Computed values

[ωB97M-V//ωB97X-D3(BJ)] gaseous GaMe(NH2), name: amido(methyl)gallium (remark: not checked against measurements): vertical ionization energy = 7.46 eV, adiabatic ionisation energy = 6.23 eV, EA_v = 0.72 eV, adiabatic electron affinity EA_ad = 1.17 eV, vertical detachment energy of the anion = 1.46 eV
[DD-RSH-CAM] rhombohedral LaAlO₃ (R3̄c), point defect As_Al: nearest-neighbor As-O distance (charge state +2) = 1.81 Å, distance of the As atom from the lattice site, charge +2 = 0.00 Å, nearest-neighbor As-O distance (charge state 0) = 2.04 Å, distance of the As atom from the lattice site, charge 0 = 0.00 Å
[B3LYP-D4/C-PCM] SiO₂ model cluster Si(OH)₃-OSiF₃ at the second transition state of its silicon–oxygen bond scission by HF in aqueous medium, 3 further explicit waters, etchant at 1 mol/L, associative path; at this point: Si-O breaks and H transfer: d(Si–O) for the bond to the leaving group = 2.295 Å, magnitude of the imaginary wavenumber = 146 1/cm
[r2SCAN on HSE06 geometries] wurtzite GaN (P6₃mc), point defect Nᵢ, charge +2, spin 1/2, about C1 symmetry, nucleus: Ga with 4 N at 1.88 to 2.05 Å, 2.7 Å from the atom with the most spin: ⁶⁹Ga quadrupole coupling constant = 67.2 MHz, Voronoi atomic spin population ρ = 0.033 electrons
[HSE06] sinoite (Si₂N₂O), point defect P_Si, lowest-energy configuration for each charge state (remark: not checked against measurements): (+/-) charge transition level above the VBM = 4.65 eV, pressure coefficient of ε(+1/-1) − E_V = 45 meV/GPa, d[E_C − ε(+1/-1)]/dP = 13 meV/GPa
[RPBE at r2SCAN's lattice] diamond cubic Si (Fd-3m), Ge on Si's site next to interstitial Si, charge 0, Cs symmetry, atom: the defect's Si, with 4 Si and 1 Ge as neighbours: Einstein wavenumber ν̃_E in the stiffest direction with the remaining atoms held fixed (supercell of 64 sites, one k-point) = 362 1/cm
[PBE0-D3(BJ)/SMD//B3LYP-D4] aqueous cleavage of the Si-O bond of SiF2-O in the ring SiF2O(SiH2O) (a cluster model of strained SiO2) by F⁻, associative pathway, 3 additional explicit waters, etchant concentration 1 mol/L (remark: this method missed its lab check): Gibbs free energy of association of the separated reactants into the reactant complex at 25 °C = 39.9 kJ mol⁻¹, ΔG(INT) vs. separated reactants (adduct, 25 °C) = -68.0 kJ mol⁻¹, Gibbs energy of the Si–O cleavage transition state (TS2) at 25 °C measured from the reactants at infinite separation = -51.1 kJ mol⁻¹, relative free energy of the product complex (PC) at 25 °C, with the sum of the isolated reactants set to zero = -130.5 kJ mol⁻¹
[r²SCAN] amorphous InGaO_x (In/Ga = 3/1), Ga atom (bonded to 4 O; 3.16 Å from the defect) at an O vacancy holding two H (charge 0; as two H on metals; the missing O was bonded to 2 In and 2 Ga; nearest metals Ga at 2.1 Å, In at 2.1 Å, Ga at 2.2 Å, In at 2.5 Å and Ga at 3.3 Å) (remark: such values missed their lab check; a learned potential made the glass; the sign means little, as η is near 1): ⁷¹Ga quadrupole coupling constant (C_Q) = -12.4 MHz, η_Q = 0.93
[HSE06 on r2SCAN+rVV10 geometries] 4H hexagonal SrZrO3, stress-free, space group P31c (remark: not checked against measurements; the 4H hexagonal cell's phonons weren't tested): computed E_gap = 5.2 eV
[transition-state theory on r2SCAN+rVV10] Ir (111), bare, reaction Ru(tmm)(CO)3 → C7H5O3Ru* + H* (by C-H scission; Ru(tmm)(CO)3 = tricarbonyl(trimethylenemethane)ruthenium), 10 Pa gas pressure, 1.02 nm² cell (remark: this method missed its lab check on sticking probabilities; the adsorbed molecule has a nearly broken bond; with estimated vibrations): Arrhenius activation energy of the surface reaction starting from the adsorbed state at 250 °C = 0.51 eV, log10 of the prefactor of the reaction from the adsorbed state in s⁻¹ at 250 °C = 13.0, log10 k_fwd (k_fwd in s⁻¹, adsorbed reactant) at 250 °C = 8.0
[r2SCAN-D4//ωB97X-D3(BJ)] gas-phase dissociative ionization e⁻ + InMe2(NHMe) → InMe2⁺ + NHMe + 2 e⁻ (remark: not checked against measurements): thermochemical onset at 0 K = 8.58 eV
[r2SCAN+rVV10//rev-vdW-DF2] dissociation of adsorbed AlH₂ into AlH* and H* on Al-terminated RuAl(100) (remark: this method puts whole depositions too far uphill): surface reaction energy ΔE, each adsorbate in its own cell = 0.71 eV
[r2SCAN+rVV10] TiO₂ in the anatase structure, (001) film at +3% biaxial strain, space group P41212, the ideal anatase cell's axes a ≤ b (remark: this method missed its lab check; r2SCAN+rVV10 missed a lab check of how strain shifts anatase's soft mode): a-axis soft-mode frequency = 192 1/cm, soft-mode frequency along the b axis = 192 1/cm, frequency of the soft mode polarized along c = 112 1/cm, soft-mode fraction of the ionic dielectric constant along a = 0.90, fraction of the b-axis ionic permittivity due to the soft mode = 0.90, relative weight of the soft mode in the phonon part of the permittivity (E ∥ c) = 0.45
[PBEsol] Mg/Hf co-substituted wurtzite GaN with cation-site fractions of 12.5% Mg and 12.5% Hf, zero stress, one Ga₃₆Mg₆Hf₆N₄₈ special quasirandom structure (SQS), single-domain (remark: not checked against measurements): elastic stiffness constant C11 = 287 GPa, elastic stiffness constant C12 = 128 GPa, elastic stiffness constant C13 = 107 GPa, elastic stiffness constant C33 = 260 GPa, elastic stiffness constant C44 = 77 GPa
[PBE0-D3(BJ)//ωB97X-D3(BJ)] gas-phase dissociative electron attachment e⁻ + SiPh(OMe)3 → Si(OMe)3⁻ + Ph (remark: not checked against measurements): thermochemical onset at 0 K = 3.11 eV
[PBEsol + defect scattering theory] Al (Fm3̄m), point defect Pb_Al: Δρ_0/c in the dilute limit = 0.891 μΩ cm per at.%
[r2SCAN molecular dynamics] MgO (Fm-3m), recoiling O atom, bonded to 6 Mg, 184-atom cell at 0 K, kicked about 3° off [100], 3° from pointing at a bonded neighbour, on a line that passes 0.1 Å from the Mg atom 2.1 Å ahead (remark: this method missed its lab check in oxides; from the kinematics of one head-on collision with a free atom): threshold Xe ion energy for any lasting displacement damage = 263 eV, E_min of electrons to transfer E_d (any surviving defect) = 500 keV
[ωB97M-V//ωB97X-D3(BJ)] gaseous AlMe2Ph, name: dimethyl(phenyl)aluminium: energy change on structural relaxation of the cation after vertical ionization = -0.37 eV
[transition-state theory on rev-vdW-DF2//r2SCAN+rVV10] Ru (0001), bare, reaction HfI4 → HfI3* + I* at a full inhibitor layer of acetic acid (bound by AcOH → C2H3O2* + ½ H2; 7.6 per nm²), 10 Pa gas pressure, 1.57 nm² cell (remark: not checked against measurements; from a constrained structure, not a true saddle; the inhibitors move aside, over an unknown barrier; the top may be a constrained point on the way into the layer; with estimated vibrations): Arrhenius activation energy of the surface reaction starting from the adsorbed state at 250 °C = 1.38 eV, log10 k_fwd (k_fwd in s⁻¹, adsorbed reactant) at 250 °C = -0.3, log10 of the reverse rate constant in s⁻¹ at 250 °C = -4.5, log10 of the reaction probability per surface collision at 250 °C = -15.1
[HSE06 on r2SCAN geometries] SiC (F4̄3m), Sn_Si at the (111) extrinsic stacking fault, net charge 0 e (remark: not checked against measurements): segregation energy at the site closest to the fault plane (negative = bound) = 0.006 eV, ΔE_seg (most favorable site near the fault, negative = segregation favored) = -0.040 eV
[r2SCAN+rVV10] a free-standing (001) film of 6 cation layers cut from polar orthorhombic (Pca21) ZrO2, polar axis c, with 2 H2O taken up on each face and 1 × (H⁺ taken off on the positive face and H⁺ added on the negative face) per 27 Å² cell (remark: not checked against measurements; sensitive to the arrangement of H; the k-mesh can miss a band edge): electron affinity χ of the positively poled surface, referenced to the bulk conduction band minimum = 1.66 eV, χ (bulk CBM, P⁻ surface) = 1.14 eV
[RPBE//r2SCAN+rVV10] dimerized Si₀.₅Ge₀.₅(100)-(2×1) with all dimer atoms singly capped by chlorine, etch step (*Ge)2(*GeCl)SiCl → the surface without it + SiCl2(g) (SiCl2 leaving, with its neighbour's Cl), at the Si that starts bonded to Cl at 2.04, Ge at 2.38, Ge at 2.39 and Ge at 2.46 Å, whose 2.39 Å bond breaks, whose 2.38 Å bond breaks, whose 2.46 Å bond breaks, 1.22 nm² cell (remark: r2SCAN+rVV10 missed its lab check on desorption; for the first to leave a perfect terrace; one random arrangement of the alloy): reaction energy for infinitely separated products = 2.41 eV, desorption energy of the gas-phase product = -0.26 eV
[PBEsol] Fe-doped polar orthorhombic HfO₂ (Pca2₁) with Fe on 12.5% of cation sites and charge-compensating vacancies on 3.12% of O sites, stress-free boundary conditions, one quasirandom Hf₂₈Fe₄O₆₂ simulation cell, whole-cell polarization switching that swaps polar and spacer layers (remark: the same calculation in r2SCAN+rVV10 missed its lab check; an electronic state is unsure; another path to the same state is lower; real films switch at far lower fields): homogeneous-switching coercive field from the path's steepest slope, forward = 16.6 MV/cm, intrinsic E_c from the steepest slope of the path (backward) = 14.7 MV/cm
[HSE06 on r2SCAN geometries] a-InGaZnO (In:Ga:Zn = 1:3:2), Zn atom (bonded to 4 O; 3.30 Å from the defect) at interstitial H (charge +1; as a hydroxyl; nearest metals Ga at 2.4 Å, In at 2.7 Å, In at 2.7 Å, Ga at 3.0 Å and Zn at 3.3 Å) (remark: such values missed their lab check; a learned potential made the glass): ⁶⁷Zn NQCC (C_Q) = 17.8 MHz